crystal, system, theory, remark, log10 of the uptake rate ratio of Cu(111) to Si₃N₄ at 150 °C
bare Cu(111) versus amorphous Si₃N₄ with 4.3 NH₂ and 4.3 NH per nm², "initial uptake of tetrakis(tert-butoxo)hafnium after the inhibitor aniline (100 Pa; a layer with a one-molecule gap in each cell wherever it stays), precursor at 10 Pa", transition-state theory on optB88-vdW//r²SCAN+rVV10 (no better than guessing on published processes), "r2SCAN+rVV10 missed its lab check on sticking probabilities; first steps on ideal surfaces, not a film's selectivity; one patch of a glass that a learned potential made; the slab has a lower form; this approach missed its lab check on selectivity; uptake on Cu(111) is rough", -0.5